Simulation summary

formula, space group, system, method, remark, density of states within about 0.2 eV of the Fermi level [states/eV per atom]
Zr4MoN5, "R-3m, #166", lattice fixed to that of Ti4MoN5, GGA-PBEsol, doubtful, 0.319